Computed values

1. the gas-phase dissociative ionization e⁻ + ZrS2 → ZrS + S⁺ + 2 e⁻: CCSD(T)//ωB97X-D3(BJ) (remark: not checked against measurements; a ground state's spin is unsure) thermochemical threshold at 0 K 15.32 eV